First-principles data

Co3Ir3Ti2 (space group R-3m), 2:2 superlattice; r2SCAN; atomic volume 13.4 Å³/atom
GeSi6Sn (space group I-4), 1:1 superlattice; LMBJ; conduction-band effective mass 0.30 mₑ